Calculations on a neutral selenium-on-sulfur antisite (Se(S)) in ordered GaSe0.75S0.25 (C2/m, No. 12) (32-atom supercell, elemental reference states) with r²SCAN+rVV10 yield an energy of formation of 0.3 eV. With HSE06+D3(BJ), we obtain for ReWS4 (P-1, No. 2) (remark: doubtful: it includes the strain energy of another functional's geometry) a ΔEf of -0.7 eV per atom. With r²SCAN, we obtain for Pd substituting for Ni (4-fold site) in Ca2CoNi3As4 (C222) (1 in 9) a substitution energy of -0.3 eV. Calculations on Pt substituting for Sb (site 3 of 3) in SbTe (P-3m1) (1 in 18) with PET-OMat-S+D3(BJ) (machine-learned potential) yield a substitution energy of -0.3 eV. When PbS (Fm-3m) is measured, the electron affinity is 4.6 eV (300 K). Calculations on lead monosulfide(11-20) surface (P6_3/mmc, No. 194) (slab thickness = 8.1 Å) with PBEsol yield an electron affinity χ of 3.6 eV. With r²SCAN+rVV10, we obtain for a bismuth atom occupying a tellurium lattice site (Bi(Te)) (site 5 of 5) in ordered GeSb2Se1.5Te2.5 (Cm, No. 8) (1/15 substitution) a substitution energy of 0.5 eV. Calculations on Mo2WReNb8 (C2/m, No. 12) with MACE-MPA-0 (machine-learned potential) yield a polycrystalline transverse sound velocity of 2.396 km s⁻¹ and a Debye temperature from elastic constants of 312.1 K. With TPSSh, we obtain for SrTa4O11 (P6322) a calculated widest band gap in the vicinity of the Fermi level of 4.559 eV and a calculated gap between the highest occupied and lowest unoccupied levels of 4.559 eV. With PBEsol, we obtain for EuMg2SiGe (Cmcm) a V/N of 21 Å³ per atom. With r²SCAN+D3(BJ), we obtain for a phosphorus atom occupying a selenium lattice site (P(Se)) (site 1 of 3) in Sn4TiS7Se3 (P3m1, No. 156) (16.7% P doping) a calculated gap between the highest occupied and lowest unoccupied levels of 0.000 eV. With HSE06, we obtain for ZnCu2Mg4(0001) surface (R-3m, No. 166) (slab thickness = 14.1 Å) an electron work function of 3.4 eV. Calculations on a titanium atom occupying a zirconium lattice site (Ti(Zr)) in FeMnZrP2 (I-4m2, No. 119) (1/5 substitution) with r²SCAN yield a substitution energy of 1.0 eV.